Simulation summary

r2SCAN+rVV10 gives a (110) slab of B2 NiIn (non-spin-polarized) a work function of 4.63 eV.

DFT-r2SCAN predicts that the (112) surface of Mg2Au (space group Pnma) has a work function of 3.69 eV.

r2SCAN+rVV10 gives a (101) slab of Pt2Si (space group I4/mmm) a work function of 5.01 eV. Measurements on Pt2Si (I4/mmm) find a work function of 5.6 eV (approximate mid-value of reported values).

DFT-PBE gives a (10-10) slab of LiGaGe (space group P6_3mc) a work function of 3.21 eV.

r2SCAN+rVV10 gives a (111) slab of NaY2Ru (space group Fm-3m) a work function of 2.54 eV.

DFT-PBE predicts that a (111) slab of LaAu (space group Pm-3m) has a work function of 2.83 eV.

DFT-r2SCAN gives a (10-10) slab of Au5Sn (space group P-62m) a work function of 4.76 eV.

r2SCAN+rVV10 predicts that the (110) surface of WTc2Ga (space group Fm-3m) has a work function of 4.75 eV.

DFT-PBE gives a (111) slab of TlSe (space group Fm-3m) a work function of 4.12 eV.

DFT-r2SCAN predicts that a (110) slab of ScCu2 (space group I4/mmm) has a work function of 3.94 eV.

DFT-r2SCAN gives a (110) slab of AcPtP (space group P2_13) a work function of 2.10 eV.

r2SCAN+rVV10 gives a (001) slab of ScZr2Po4Te2 (space group P2/m) a work function of 5.51 eV.

DFT-r2SCAN gives the (111) surface of BaPtHg (space group P4/nmm) a work function of 3.05 eV.

DFT-PBE predicts that the (10-10) surface of beta-USi2 (space group P6/mmm) has a work function of 4.46 eV. Experimentally, USi2 (phase not stated) has a work function of 3 eV (thermionic emission).

DFT-PBE predicts that the (001) surface of KRhPb4 (space group P4/nbm) has a work function of 1.55 eV.

r2SCAN+rVV10 predicts that a (101) slab of KPdTe (space group P4/nmm) has a work function of 2.64 eV.